{"compound": "cubic CaS(100)/orthorhombic Ta₃N₅(001) heterojunction", "method": "r2SCAN+rVV10 with HSE06 band edges", "valence band offset (CaS relative to Ta₃N₅) [eV]": -0.32, "conduction band offset (CaS relative to Ta₃N₅) [eV]": 0.84}
{"compound": "F interstitial at the interface between the Si layer and the underlying Si₀.₇₅Ge₀.₂₅(001)", "system": "1.66×10¹⁴ atoms/cm²", "method": "hybrid DFT (HSE06)", "remark": "the alloy is an ordered stand-in", "relative energy of an interstitial in the bulk of Si₀.₇₅Ge₀.₂₅ (main interface site as zero) [eV]": 0.07, "relative energy of the interface interstitial (main interface site as zero) [eV]": 0.00, "energy of an interstitial in bulk Si relative to the main interface site [eV]": 0.02}
{"compound": "In(101)/Li-terminated LiAlO₂(101) stack", "method": "r2SCAN+rVV10", "interfacial distance [Å]": 1.89}
{"compound": "orthorhombic BaTiO₃(100) with a cubic LiH(100) overlayer", "method": "r2SCAN+rVV10", "interface separation energy [J/m2]": 1.54, "d_min (film–substrate) [Å]": 1.95, "interfacial dipole shift [eV]": -0.42}
{"compound": "Mg₀.₈₇₅Cd₀.₁₂₅Se/CdSe₀.₀₆₂₅S₀.₉₃₇₅ heterostructure, strained to InP (001)", "method": "HSE06 + spin-orbit coupling", "conduction band offset (CdSe0.0625S0.9375 relative to Mg0.875Cd0.125Se) [eV]": -0.996, "valence band offset (Mg0.875Cd0.125Se relative to CdSe0.0625S0.9375) [eV]": -0.120, "calculated E_g(Mg0.875Cd0.125Se) [eV]": 3.148, "calculated E_g(CdSe0.0625S0.9375) [eV]": 2.033}
{"compound": "bilayer with PtSeTe on top of HfSeS", "method": "r2SCAN+rVV10 with HSE06 band edges", "remark": "unreliable, as it has next to no gap", "conduction band offset (PtSeTe relative to HfSeS) [eV]": 0.920}
{"compound": "Al(111)–ML ZrSe₂ interface", "method": "r2SCAN+rVV10", "rigid work of separation [J/m2]": 0.609, "interlayer distance [Å]": 2.776, "contact work function [eV]": 4.058, "shift of the vacuum level caused by the 2D overlayer [eV]": 0.984}
{"compound": "cubic Rh(111) with a cubic ScPt₃(111) overlayer", "method": "r2SCAN+rVV10", "interface separation energy [J/m2]": 4.56, "d_min (film–substrate) [Å]": 2.74, "Φ(ScPt₃) − Φ(Rh) [eV]": -0.25}
{"compound": "Sb substituting for Si at the NiSi₂(001)/Si(001) interface", "system": "1.69×10¹⁴ atoms/cm²", "method": "DFT (r2SCAN)", "remark": "an idealized interface; this method failed its lab check", "energy change on moving the impurity from the main interface site to a substitutional site in the silicon interior [eV]": 0.21, "E(Si site, 7th Si atomic layer) − E(main interface site) [eV]": 0.16, "relative energy (Si site in the 3rd Si atomic layer vs. main interface site) [eV]": 0.00, "energy at the substitutional site in the second Si atomic layer relative to the main interface site [eV]": 0.18, "relative energy E_rel on a lattice site in the 1st atomic plane of Si (main interface site taken as zero) [eV]": 0.37, "energy for Si-site substitution in the second NiSi₂ atomic layer with respect to the main interfacial site [eV]": 0.20}
{"compound": "tetragonal ZnSiAs₂(110)/cubic BaF₂(110) heterojunction", "method": "r2SCAN+rVV10 with HSE06 band edges", "valence band offset (ZnSiAs₂ relative to BaF₂) [eV]": 3.60, "conduction band offset (ZnSiAs₂ relative to BaF₂) [eV]": -3.55}
{"compound": "tetragonal InGaP₂(100) [zincblende (110)]/hexagonal Si₃N₄(101̄0) heterojunction", "method": "r2SCAN+rVV10 with HSE06 band edges", "valence band offset (InGaP₂ relative to Si₃N₄) [eV]": 0.64, "conduction band offset (InGaP₂ relative to Si₃N₄) [eV]": -3.37}
{"compound": "cubic InAs(110) with a cubic K₂Pt(110) overlayer", "method": "r2SCAN+rVV10", "interface separation energy [J/m2]": 0.99, "d_min (film–substrate) [Å]": 2.42, "interfacial dipole shift [eV]": -2.20}